First-principles data

DFT-PBEsol gives rhombohedral Ba₂BiTaO₆ a formation enthalpy of -2.62 eV atom⁻¹.

DFT-HSE06 gives Au1 Pt4 (space group I4/m) (remark: doubtful: it relaxed to a cell whose proportions differ from the given one's by over 8%) a formation enthalpy of 0.02 eV atom⁻¹.

DFT (LDA) predicts that Mg1 N4 Si1 Y2 (space group I4̄2m) (remark: doubtful: it includes the strain energy of another functional's geometry) has a formation enthalpy of -1.43 eV atom⁻¹.

WC gives Cd1 Mg1 S1 Se4 Te1 Zn4 (space group P1) (remark: doubtful: it includes the strain energy of another functional's geometry) a formation enthalpy of -0.71 eV atom⁻¹.

rVV10 predicts that Au1 In1 Ni1 (space group Imma) (remark: doubtful: it includes the strain energy of another functional's geometry) has a formation enthalpy of -0.08 eV atom⁻¹.

SCAN gives Ge2 Si1 Ti3 W3 (space group P6̄2m) (remark: doubtful: it includes the strain energy of another functional's geometry) a formation enthalpy of -0.41 eV atom⁻¹.

DFT-PBEsol predicts that LiSrIrH6 (space group F-43m) has a formation enthalpy of -0.59 eV atom⁻¹.

RPA@r²SCAN predicts that Al2 Cu1 Pd1 (space group P4/mmm) has a formation enthalpy of -0.56 eV atom⁻¹.

AM05 predicts that Al1 Se1 Te3 Tl1 Zn1 (space group P1) has a formation enthalpy of -0.34 eV atom⁻¹.

PET-OMat-S (machine-learned potential) gives ordered Zr₀.₅Ti₀.₅Zn₂ (space group F4̄3m) a formation enthalpy of -0.26 eV atom⁻¹.

vdW-DF-C09 predicts that S2 Te2 Ti1 W1 (space group P6̄m2) (remark: doubtful: it includes the strain energy of another functional's geometry) has a formation enthalpy of -0.71 eV atom⁻¹.

PET-MAD-S 1.6 (machine-learned potential) predicts that antiperovskite La₃AlC has a formation enthalpy of -0.33 eV atom⁻¹.

r²SCAN+rVV10+SOC gives Cs2 K1 Rb1 S1 Se1 (space group I2₁2₁2₁) (remark: doubtful: it includes the strain energy of another functional's geometry) a formation enthalpy of -1.26 eV atom⁻¹.

When CdSe (P63mc) is measured, the formation enthalpy is -136 kJ/mol, or -0.705 eV/atom (hexagonal). PET-OMat-S (machine-learned potential) gives wurtzite CdSe a formation enthalpy of -0.62 eV atom⁻¹.

r²SCAN+D3(BJ) gives Cr1 Ir1 S1 (space group Cmcm) a formation enthalpy of -0.32 eV atom⁻¹.

DFT (LDA) gives Al5 As3 N2 (space group I4̄m2) (remark: doubtful: it includes the strain energy of another functional's geometry) a formation enthalpy of -0.69 eV atom⁻¹.

PET-OMAD-S (machine-learned potential) predicts that Ge1 Ru2 Zr1 (space group P4/mmm) has a formation enthalpy of -0.56 eV atom⁻¹.

BEEF-vdW predicts that Al3 As3 Bi1 In1 (space group P3m1) has a formation enthalpy of -0.21 eV atom⁻¹.

rev-vdW-DF2 predicts that Cd1 Ge1 K2 Se4 (space group I4̄) has a formation enthalpy of -0.77 eV atom⁻¹.

DFT-HSE06 predicts that Ta3Ga (space group Pmmn) has a formation enthalpy of -0.07 eV atom⁻¹.

DFT-r2SCAN predicts that YHfAu4 (space group P4/mmm) has a formation enthalpy of -0.76 eV atom⁻¹.

DFT-PBEsol predicts that In3 Sc2 Se6 Y1 (space group C2/m) has a formation enthalpy of -1.22 eV atom⁻¹.

DFT-r2SCAN predicts that Hg2 Mn2 Se1 Te3 (space group P3m1) (remark: not the ground state) has a formation enthalpy of -0.38 eV atom⁻¹.

DFT-r2SCAN predicts that Mo5 Ta1 Zr2 (space group I4/mmm) has a formation enthalpy of -0.02 eV atom⁻¹.